compound, case, theory, remark, spin-resolved specific resistance (spin up) [fΩ m²], RA_↓ [fΩ m²]
Mn at the Σ13 (510) symmetric tilt boundary with a [001] tilt axis in bcc molybdenum, "substitutional at Mo site, 3.95 solute atoms/nm²", LDA + Landauer transport, the same calculation in r2SCAN missed its lab check on pure metals' clean boundaries; the functionals differ widely on the added resistance; what a magnetic solute adds depends strongly on the functional; the functionals differ on the solute's moment; may not be converged; its magnetic state is unsure, 1.25, 1.25
Co impurity at the fcc Ir Σ9 (114)[1-10] symmetric tilt GB, "substitutional at Ir site, 0.8 solute atoms/nm²", PBEsol + Landauer transport, the same calculation in r2SCAN missed its lab check on pure metals' clean boundaries; a lower structure may exist; what a magnetic solute adds depends strongly on the functional; the functionals differ on the solute's moment; may not be converged, 1.09, 1.09